Sr2PtAuN in P4/mmm, neutral Au vacancy, 30-atom cell, from the pure elements; DFT-r2SCAN; defect formation enthalpy ΔH<sub>f</sub>: 1.26 eV
CaScSb in P4/nmm, neutral Xe interstitial, 24-atom cell, from the pure elements; DFT-HSE06 (remark: doubtful: it includes the strain energy of another functional's geometry); defect formation enthalpy ΔH<sub>f</sub>: 5.50 eV
Ta8Zn in I4/mmm, neutral O interstitial, 27-atom cell, Zn-rich; DFT-HSE06 (remark: doubtful: it includes the strain energy of another functional's geometry); defect formation enthalpy ΔH<sub>f</sub>: -3.71 eV
sodalite-type Cd<sub>4</sub>Al<sub>6</sub>O<sub>12</sub>S, neutral aluminum monovacancy (V<sub>Al</sub>), 46-atom supercell, elemental reference states; r2SCAN+D4; defect formation enthalpy ΔH<sub>f</sub>: 14.00 eV